Simulation summary

Crystal & Space group & Functional & Result \\
\hline
Ba$_3$SrGa$_3$Al$_3$O$_{12}$Te & R3 & r²SCAN & total magnetic moment per atom 0.00 μB/atom \\
La$_4$Sc$_3$AlO$_{12}$ & P2$_1$/c & r²SCAN & static ε$_r$ 29.2 \\